We ran rev-vdW-DF2 on the reaction SiCl* → Cl* + Si* on Ir(111) (remark: not checked against measurements) and found that its reaction energy (each species adsorbed separately) is 0.51 eV.